Calculated properties

| Formula | Case | Theory | Remark | Doping-induced valence band edge shift (aligned at the host cores) [eV] | Unfolded spectral weight of the valence band maximum [%] | Zn contribution to the valence band maximum [%] | Doping-induced conduction band edge shift (aligned at the host cores) [eV] | Remaining spectral weight at the bottom of the conduction band [%] | Projection of the CBM state onto Zn [%] |
|---|---|---|---|---|---|---|---|---|---|
| Zn-doped Ge (Fd-3m, 6.8×10²⁰ cm⁻³, 1.56 at.% substitutional Zn) | periodic neutral impurities, r2SCAN lattice of the undoped host, spin-orbit coupling neglected, conduction band minimum taken at the L point | HSE06 on r2SCAN geometries | not checked against measurements | 0.244 | 90 | 3.6 | 0.083 | 95 | 0.5 |